1. RuAl (space group Pm-3m), randomly placed S atoms on Al sites, 11.8 per 100 lattice sites, or 24% of the Al sites: PBEsol root-mean-square displacement of the atoms from their lattice sites 0.16 Å, largest principal strain against the perfect crystal at equal volume (in any cell, uncertain by up to 2 points) 2.0 %
2. otherwise hydrogen-covered silicon (110) face, band of the Si-H stretch of SiH bonded to three Si (3 modes per cell) at the reacting site after the step PH3(g) → PH2* + H* (at two bonded surface atoms (bare Si and bare Si)), 1.3 nm² surface cell: PBEsol (remark: the product may have lower forms) mean length of the stretching bonds 1.509 Å
3. MgZn2-type LuRe2, structure optimized with r2SCAN: LAK + Boltzmann transport with a constant relaxation time (remark: the same calculation in r2SCAN missed its lab check on Hall coefficients for a constant mean free path; the mean Hall coefficient's sign depends on the scattering that is assumed) ordinary weak-field Hall coefficient at 295 K (negative if electron-like) (field along a) -0.621 ×10⁻¹⁰ m³/C, ordinary weak-field Hall coefficient at 295 K (negative if electron-like) (field along c) 5.80 ×10⁻¹⁰ m³/C, ordinary weak-field Hall coefficient at 295 K (negative if electron-like) (averaged over directions) 1.52 ×10⁻¹⁰ m³/C
4. Pca21-phase HfO2 with Ce on 6.25% of cation sites, the Ce dopants taking adjacent cation planes normal to the polar phase's c axis in succession, shift-across path via Pbcm (O crosses the cation planes), homogeneous reversal, Hf30Ce2O64 cell, zero stress: r²SCAN (remark: the same calculation in r2SCAN+rVV10 missed its lab check; real films switch at far lower fields) intrinsic coercive field from the path's steepest slope (forward) 17.4 MV/cm, intrinsic coercive field from the path's steepest slope (backward) 17.4 MV/cm
5. β-gallium sesquioxide, nickel diffusing interstitially, path: the lowest for long-range travel along one line, charge +2: r²SCAN (remark: a rival form or path lies close; the supercell may bias an open shell's anisotropy; not checked against measurements) slope of the migration barrier with tensile biaxial strain in the (001) plane -73 meV/%, slope of the migration barrier with tensile strain under uniaxial stress along [100] -43 meV/%
6. wurtzite AlN alloyed with Dy at 16.7% of the cation sites, fully relaxed, one Al40Dy8N48 SQS, lowest unconstrained polarization switching pathway found for 48 f.u.: r²SCAN+rVV10 (remark: 4f levels left out) volume per cation site (at the transition state) 23.19 Å³, c/a ratio (at the transition state) 1.581, calculated band gap (at the transition state) 3.49 eV
7. InMe3 adsorbed on hydroxylated monoclinic HfO2(001), with 7.6 bridging OH per nm², adsorbed as the whole molecule, 0.95 per square nanometre: r²SCAN+rVV10 deformation energy of the surface 0.18 eV, deformation energy of the adsorbate 0.16 eV, interaction energy of the deformed adsorbate and surface -1.56 eV, nonlocal dispersion term of the adsorption energy -0.45 eV
8. H elimination from cyclo[CH2CHCHCHCHCH]* to give C6H6* and H* on the (111) facet of Cu: harmonic transition-state theory on r²SCAN+rVV10//rev-vdW-DF2 (remark: the same calculation in rev-vdW-DF2 missed its lab check on barriers) log10 of the forward rate constant in s⁻¹ (200 °C) 7.7, log10 of the forward rate constant in s⁻¹ (300 °C) 8.8, log10 of the forward rate constant in s⁻¹ (400 °C) 9.7, log10 of the backward rate constant in s⁻¹ (300 °C, per site at unit coverages) 3.0
9. the gas-phase reaction SiH3OH → SiHOH + H2: PBE0-D3(BJ) (remark: not checked against measurements) reaction enthalpy at 298 K 194.8 kJ/mol, reaction entropy at 298 K and 1 bar 115 J/(mol K)
10. amorphous Al2O3 film surface with an areal OH density of 7.2/nm², reaction MoOF4 → MoOF3* + F* at a full inhibitor layer of aniline (bound by aniline + OH* → C6H6N* + H2O; 4.5 per nm²), A = 1.11 nm², P = 10 Pa: transition-state theory on r²SCAN+rVV10 (remark: not checked against measurements; from a constrained structure, not a true saddle; one patch of a glass that a learned potential made; the slab has a lower form; the top may be a constrained point on the way into the layer; with estimated vibrations) log10 of the prefactor of the reaction from the adsorbed state in s⁻¹ (400 °C) 11.5, log10 of the rate constant of the reaction from the adsorbed state in s⁻¹ (400 °C) 3.7
11. amorphous indium gallium zinc oxide with an atomic ratio of In:Ga:Zn = 10:1:1, O atom (bonded to 3 In; 2.84 Å from the defect) at an O vacancy holding two H (charge 0; as two H on metals; the missing O was bonded to 3 In and 1 Zn; nearest metals In at 2.1 Å, In at 2.2 Å, Zn at 2.3 Å, In at 3.1 Å and In at 3.2 Å): HSE06 on r²SCAN geometries (remark: such values missed their lab check; a learned potential made the glass) quadrupole coupling C_Q of ¹⁷O 5.05 MHz
12. bare (110) face of tungsten, reaction [C4H10O3P]H* + MoOCl4 → [C4H10O3P]MoOCl3* + HCl at a full inhibitor layer of butylphosphonic acid (bound by BuPO3H2 → PC4H10O3* + ½ H2; 5.4 per nm²), surface cell area 1.48 nm²: optB88-vdW//r²SCAN+rVV10 (remark: not checked against measurements; from a constrained structure, not a true saddle; its electronic state is in doubt; the adsorbed precursor is ionized, so this holds only at about one per cell) activation barrier (from the adsorbed state) 3.35 eV
13. homogeneous gas reaction in which MoOCl4 and AlH(CH3)2 swap ligands to yield MoH(O)Cl3 and Al(CH3)2Cl: ωB97X-D3(BJ) transition-state entropy at 298 K and 1 bar (relative to the separated reactants, singlet path, step 2 of 2) -178.7 J/(mol K), zero-point contribution to the transition-state enthalpy (relative to the separated reactants, singlet path, step 2 of 2) 9.9 kJ/mol
14. gas-phase dissociation Si(iPr)Cl3 → SiCl3 + iPr: r²SCAN-D4//ωB97X-D3(BJ) (remark: not checked against measurements) bond dissociation energy at 0 K 3.33 eV
15. β-Si3N4(0001) with surface densities of 6.0 nm⁻² for NH2 and 6.0 nm⁻² for NH, band of the scissor of NH2 bonded to Si (6 modes per cell) at the reacting site before the step N-MoF5* + NH3 → N-MoF4(NH2)* + HF (earlier: MoF6 binds at N-H and loses F as HF; one surface proton had also moved), 1.5 nm² surface cell: r²SCAN+rVV10 (remark: not checked against measurements) infrared intensity (per cell, field normal to the surface) 150 km/mol
16. reaction Ir(acac)3(g) + 15/2 H2(g) → Ir(s) + 6 CO(g) + 9 CH4(g), acac: acetylacetonate: rev-vdW-DF2 (remark: this method missed its lab check, putting depositions too far uphill) electronic reaction energy -0.77 eV, reaction free energy with each gas at 1 bar (200 °C) -5.93 eV, reaction free energy with each gas at 1 bar (300 °C) -7.07 eV, reaction free energy with each gas at 1 bar (400 °C) -8.17 eV